Calculated properties

Ba2BiPO6 (space group Fm-3m) by DD-PBE0 → calculated direct band gap 4.728 eV
Cs₃Rb₂CuBiSb (space group R3m) by PBE0 → calculated direct band gap 2.105 eV
In2Al3N5 (space group C2/m), -1% biaxial strain in the (001) plane by DFT-PBEsol → calculated direct band gap 2.271 eV
Cd2HgTe3 (space group P3m1) by r2SCAN+D4 → calculated direct band gap 0.422 eV
BaCa₄Bi₂O₂ (space group Pmm2) by HLE17 → calculated direct band gap 0.667 eV
AgSeO₂F (space group P2₁/m), lattice fixed to that of NaSeO₂F by hybrid DFT (HSE06) → calculated direct band gap 4.092 eV, direction-averaged hole mass m_h (harmonic mean) 3.068 m_e
C₄H₆Cl₁₀Sn₄ (space group P-1) by HSE06+D3 → calculated direct band gap 4.114 eV
PdS₂Br₆ (space group P-1) by hybrid DFT (HSE06) → calculated direct band gap 2.300 eV
K₂Pt₄SeS₅ (space group Cm), lattice fixed to that of Rb₂Pt₄SeS₅ by SCAN → calculated direct band gap 1.610 eV
In₃GaSe₃S (space group Cm), -2% (100) biaxial strain by r2SCAN0 → calculated direct band gap 2.677 eV
BaScO₆I (space group P312), lattice fixed to that of BaGdO₆I by LC-ωPBE → calculated direct band gap 9.156 eV
Pb3SeTe2 (space group I4/mmm) by DFT (LDA) → calculated direct band gap 0.399 eV